With r2SCAN meta-GGA, we obtain for In1 Ti5 (Cmmm, orthorhombic) (under uniaxial strain of -0.75% in the [010] direction) an average volume per atom of 18 Å^3/atom.

Calculations on Ca2 Cd1 Ge3 Pt4 (P-4m2, tetragonal) with HSE06 hybrid DFT yield an average volume per atom of 20 Å^3/atom.

Calculations on Cu3CS4 (I-42m) (-1% uniaxial strain along [001]) with HSE06 hybrid DFT yield an average volume per atom of 16 Å^3/atom.

With r2SCAN meta-GGA, we obtain for Sc3CoPb3Ge2 (P-62m) an average volume per atom of 21 Å^3/atom.